{"compound": "GdHf16V(CN2)9N18", "space_group": "P3", "method": "r2SCAN", "ΔEf [eV per atom]": -1.26}
{"compound": "OsIr2", "space_group": "Immm", "method": "r2SCAN", "shear modulus G [GPa]": 267, "Young's modulus E [GPa]": 653}
{"compound": "Sr2CaO3", "space_group": "C2/m", "method": "r²SCAN+rVV10", "net magnetization [Bohr magnetons per atom]": 0.00}
{"compound": "Pt2In3", "space_group": "P-3m1", "method": "r2SCAN", "V/N [A^3/atom]": 20.2}
{"compound": "CoGa3(BO3)4", "space_group": "P-1", "method": "r2SCAN", "bulk elastic modulus [GPa]": 220}
{"compound": "Al4Sb3As", "space_group": "P-43m", "method": "DD-r²SCANH with spin-orbit coupling", "calculated Eg [eV]": 1.40}
{"compound": "K3Ir6Ge5Si", "space_group": "Imm2", "method": "r2SCAN", "net magnetization [Bohr magnetons per atom]": 0.00}
{"compound": "MgBe10C4N2", "space_group": "R-3m", "method": "r2SCAN", "V/N [A^3/atom]": 7.0}
{"compound": "Ga3O3(PO4)", "space_group": "R3m", "method": "r2SCAN", "net magnetization [Bohr magnetons per atom]": 0.00}
{"compound": "HoSc3Se", "space_group": "Pbcm", "method": "r2SCAN", "V/N [A^3/atom]": 24.8}
{"compound": "Ac3Ta3N8", "space_group": "P4/mbm", "method": "r2SCAN", "V/N [A^3/atom]": 14.8}
{"compound": "Mg2ZnSeS2", "space_group": "Cmc21", "system": "(010) surface", "method": "r2SCAN", "surface energy γ [J/m^2]": 0.54}
{"compound": "CaGeAs", "space_group": "P4/nmm", "method": "r²SCAN+rVV10", "V/N [A^3/atom]": 23.9}
{"compound": "Tl4Ti3S14", "space_group": "C2/c", "method": "r²SCAN+rVV10", "ΔEf [eV per atom]": -0.81}
{"compound": "(302)-oriented hafnium(IV) nitride surface", "space_group": "Pnma", "method": "r2SCAN", "remark": "may be polar", "surface energy γ [J/m^2]": 2.04}
{"compound": "(100)-oriented Sr16PbBi7PtSc7O48 surface", "space_group": "P-1", "method": "r2SCAN", "remark": "may be polar", "surface energy γ [J/m^2]": 1.25}
{"compound": "WReO6", "space_group": "P4/mmm", "method": "r2SCAN", "V/N [A^3/atom]": 13.4}
{"compound": "ScCo3B2", "space_group": "P6/mmm", "method": "PBEsol", "calculated Eg [eV]": 0.00}
{"compound": "HfAuIn", "space_group": "F-43m", "method": "PBEsol", "V/N [A^3/atom]": 21.8}
{"compound": "SrZnF4", "space_group": "I41/a", "method": "r2SCAN", "calculated Eg [eV]": 5.92}
{"compound": "CdIn2GeN4", "space_group": "I-42m", "method": "DD-RSH-CAM with spin-orbit coupling", "calculated Eg [eV]": 1.16}
{"compound": "YCuI4", "space_group": "C2/m", "method": "r²SCAN+D4", "shear modulus G [GPa]": 8, "Young's modulus E [GPa]": 21}
{"compound": "germanium disulfide", "space_group": "P42/nmc", "method": "r²SCAN+rVV10", "theoretical density [g cm⁻³]": 3.32, "formation energy ΔEcp relative to the most competing phases [meV atom⁻¹]": 24, "cohesive energy [eV per atom]": 3.78, "experiment": "GeS2 (phase not stated): cohesive energy 3.63 eV per atom (heats of formation); GeS2 (β (low-temperature form)): density 2.99 g/cm³"}
{"compound": "MgGa2GeP4", "space_group": "I-42m", "method": "derived from HSE06, and from the study of doping limits (r²SCAN, against HSE06's band edges)", "Fermi energy range ΔEF between the two doping limits [eV]": 0.52}
{"compound": "half-Heusler titanium nickel tin", "space_group": "F-43m", "system": "H(i)", "method": "r2SCAN", "effective volume of one added hydrogen atom [Å³]": 2.8, "change in total magnetization of the cell upon insertion of one H atom [μ_B]": 0.00}
{"compound": "LuTa3Re3Os", "space_group": "R-3m", "system": "(32-51) surface", "method": "r2SCAN", "surface energy γ [J/m^2]": 3.18}
{"compound": "(010)-oriented HfSb surface", "space_group": "Cmcm", "system": "slab: large", "method": "r2SCAN", "fluorine adsorption energy calculated with the r²SCAN functional [eV]": -1.81}
{"compound": "InSb3S6", "space_group": "Cmc21", "method": "r²SCAN+rVV10", "theoretical density [g cm⁻³]": 4.28, "formation energy ΔEcp relative to the most competing phases [meV atom⁻¹]": 107, "cohesive energy [eV per atom]": 3.28}
{"compound": "Sc2AuIn", "space_group": "P4/mmm", "system": "interstitial H", "method": "r2SCAN", "H binding energy (one added atom) [eV]": 0.05, "effective volume of one added hydrogen atom [Å³]": 1.3, "change in total magnetization of the cell upon insertion of one H atom [μ_B]": 0.00}
{"compound": "(101)-oriented ThMnB2 surface", "space_group": "Pnma", "method": "r2SCAN", "work function [eV]": 2.53}
{"compound": "(110)-oriented VNi12CuZn2 surface", "space_group": "P4/mmm", "method": "r2SCAN", "surface energy γ [J/m^2]": 2.30}
{"compound": "InHf3S6", "space_group": "C2/m", "method": "r²SCAN+rVV10", "ΔEf [eV per atom]": -1.58}